Simulation summary

At the PBEsol on HSE06 geometries level, the germanium–vacancy complex (Ge_Y–V_O) in cubic yttrium sesquioxide (Ia-3) (S = 1/2 center of charge -2 and roughly C1 symmetry, on the Y site coordinated by 6 O at 2.28 Å on average) shows an integrated spin density summed over all Ge sites of 0.58 electrons, an integrated spin density summed over all O sites of 0.26 electrons and an integrated spin density summed over all Y sites of 0.17 electrons.